Calculated properties

When an ordered monolayer of the phosphonic acid C11H25O4P (R-PO(OH)2 → RPO3H* + ½ H2, R = 11-hydroxyundecyl) on clean iridium (111) surface (coverage 5.24 molecules nm⁻², 1 per surface cell) is calculated with BEEF-vdW on rev-vdW-DF2 geometries (remark: not checked against measurements), the surface work function prior to functionalisation is 5.72 eV. When an ordered monolayer of the alcohol C18H38O (R-OH → RO* + ½ H2, R = octadecyl) on clean aluminum (111) surface (coverage 3.63 molecules nm⁻², 1 per surface cell) is calculated with optB88-vdW on rev-vdW-DF2 geometries (remark: not checked against measurements; noisy by about 0.05 eV), the surface work function prior to functionalisation is 4.23 eV. We ran BEEF-vdW on rev-vdW-DF2 geometries on an ordered monolayer of the thiol C6H6S (R-SH → RS* + ½ H2, R = phenyl) on clean titanium (0001) surface (coverage 3.85 molecules nm⁻², 2 per surface cell) (remark: not checked against measurements; r2SCAN+rVV10's magnetism here may be an artefact) and found that its surface work function prior to functionalisation is 4.53 eV. When an ordered monolayer of the thiol C8H18S (R-SH → RS* + ½ H2, R = octyl) on unmodified RuAl (110) surface (coverage 5.32 molecules nm⁻², 2 per surface cell) is calculated with optB88-vdW on rev-vdW-DF2 geometries (remark: not checked against measurements; r2SCAN+rVV10's magnetism here may be an artefact; noisy by about 0.05 eV), the surface work function prior to functionalisation is 4.91 eV. We ran optB88-vdW on rev-vdW-DF2 geometries on an ordered monolayer of the phosphonic acid C6H6F9O3P (R-PO(OH)2 → RPO3H* + ½ H2, R = 1H,1H,2H,2H-perfluorohexyl) on clean platinum (111) surface (coverage 2.5 molecules nm⁻², 1 per surface cell) (remark: not checked against measurements; noisy by about 0.05 eV) and found that its surface work function prior to functionalisation is 5.98 eV. When an ordered monolayer of the phosphonic acid C4H11O3P (R-PO(OH)2 → RPO3H* + ½ H2, R = butyl) on bare Cu(110) (4.46 molecules per nm², 2 per cell) is calculated with rev-vdW-DF2 (remark: not checked against measurements), the surface work function prior to functionalisation is 4.72 eV.